Computed values

Q: What does DFT (r2SCAN) give for Th6Mn23-type Y<sub>6</sub>Fe<sub>23</sub>?
A: The electrons outside the atoms per formula unit is 0.12.